Formula	Method	Remark	Energy of the segregated solute minus that at its most stable site in bulk Rh [eV]
B diffusion along the Rh Σ5(001) twist GB (fcc)	GGA-PBEsol	the same calculation in r2SCAN missed its lab check; may depend on the cell's width	-1.10